Simulation summary

ordered ZnS0.25Se0.5Te0.25 (Amm2, No. 38)
functional: PET-OMAD-S (machine-learned potential)
energy of formation: -0.61 eV per atom

Ni3Y4O10 (I4/mmm, No. 139)
functional: r²SCAN
largest spin moment on one atom: 1.270 μB

CoTe2, sheet, -1% biaxial strain in its plane
functional: revPBE
work function: 4.74 eV

Ru4Nb2TaTi (Amm2, No. 38)
functional: PET-OMat-S (machine-learned potential)
volume: 15.7 Å³ per atom

HfNb5C3Ge3 (P3m1)
functional: PET-OMat-S (machine-learned potential)
lowest optical phonon at the zone centre (negative if imaginary): -66.14 cm⁻¹

BiSbSe3 (Cm, No. 8)
functional: r2SCAN+D3(BJ)
hole mass (harmonic mean over directions): 0.381 m_e

6H-ZnSe (P6_3mc, No. 186), -1.5% uniaxial strain along [1-100]
functional: WC
theoretical smallest direct gap: 1.175 eV
lab value: unstrained ZnSe (zincblende, F-43m): band gap 2.7 eV (298 K)

Ta2YLaO8 (C2, No. 5)
functional: RPBE
mean electron mass: 1.38 electron masses

LaYAu2Bi4 (P4mm)
functional: GGA-PBEsol
lattice constant a: 4.647 Å
lattice constant c: 9.658 Å
density: 11.61 g/cm³
mean distance to the nearest neighbour: 3.107 Å

D023 Al3Hf (I4/mmm, No. 139), +2.25% biaxial strain in the (100) plane
functional: PET-MAD-S 1.6 (machine-learned potential)
energy relative to the unstrained cell: 10.55 meV/atom
mean in-plane stress, positive in tension: 4.419 GPa

Ni3Co3Fe2 (P-4m2, No. 115), -1% biaxial strain in the (001) plane
functional: GGA-PBE
lattice constant a: 3.524 Å
lattice constant c: 7.073 Å
density: 8.784 g/cm³
mean distance to the nearest neighbour: 2.489 Å
shortest distance from Ni to its first shell of neighbours: 2.489 Å
longest distance from Ni to its first shell of neighbours: 2.504 Å

TaSi5C6 (P3m1, No. 156), -0.8% biaxial strain in the (11-20) plane
functional: GFN1-xTB (tight binding)
density of states within about 0.4 eV of the Fermi level: 0.223 states/eV per atom
energy relative to the unstrained cell: 1.822 meV/atom
mean in-plane stress, positive in tension: -3.215 GPa

WS2, 2D slab, +1% biaxial strain in its plane
functional: GFN1-xTB (tight binding)
energy relative to the unstrained cell: 2.534 meV/atom
mean in-plane stress, positive in tension: 1.339 N/m

GeSiN2O (Cc, No. 9)
functional: r2SCAN+D3(BJ)
remark: doubtful: it includes the strain energy of another functional's geometry
energy relative to the Cm order: 7.586 meV/atom

ZrSSe, 2D slab
functional: HSE
remark: doubtful
electron affinity: 4.88 eV

Al5GaN3P3 (Cm, No. 8)
functional: PBE0@PBE
theoretical band gap: 1.72 eV